Computed values

ωB97X-D3(BJ) gives the reactant complex of the gas-phase protolysis Al(C2H5)3 + PH3 → Al(C2H5)2(PH2) + C2H6 (singlet) an interatomic distance R(Al-C) for the bond cleaved during the reaction of 1.98 angstrom, a MBO of the Al–C bond that breaks in the reaction of 1.00, an interatomic distance R(H-P) for the bond cleaved during the reaction of 1.41 angstrom, a MBO of the H–P bond that breaks in the reaction of 0.96, a distance between the Al and P atoms that become bonded in the reaction of 2.56 angstrom and a Mayer bond order for the aluminum–phosphorus bond established in the course of the reaction of 0.42. ωB97X-D3(BJ) predicts that the reactant complex of the gas-phase ligand exchange Al(C2H5)(CH3)Cl + Zn(C2H5)2 → Al(C2H5)2Cl + Zn(C2H5)(CH3) (singlet) has an interatomic distance R(Al-C) for the bond cleaved during the reaction of 1.95 angstrom, a MBO of the Al–C bond that breaks in the reaction of 1.15, an interatomic distance R(Zn-C) for the bond cleaved during the reaction of 2.17 angstrom, a MBO of the Zn–C bond that breaks in the reaction of 0.48, a distance between the Al and C atoms that become bonded in the reaction of 2.12 angstrom and a Mayer bond order for the aluminum–carbon bond established in the course of the reaction of 0.59. ωB97X-D3(BJ) gives the Al(CH3)2(NH2) + NH3 → Al(CH3)(NH2)2 + CH4 protolysis transition state in the gas phase (singlet path) an Al···C separation in the bond undergoing cleavage of 2.18 angstrom, a Mayer bond order of the breaking Al–C bond of 0.59, a H···N separation in the bond undergoing cleavage of 1.32 angstrom, a Mayer bond order of the breaking H–N bond of 0.41, an interatomic distance R(Al-N) of the incipient bond of 1.92 angstrom and a Mayer's bond order for the nascent aluminum-nitrogen bond of 0.68. ωB97X-D3(BJ) predicts that the product complex of the gas-phase ligand exchange Zn(C2H5)2 + Al(N(CH3)2)3 → Zn(N(CH3)2)(C2H5) + Al(N(CH3)2)2(C2H5) (singlet) has a distance between the Al and C atoms that become bonded in the reaction of 1.97 angstrom and a Mayer bond order for the aluminum–carbon bond established in the course of the reaction of 1.13.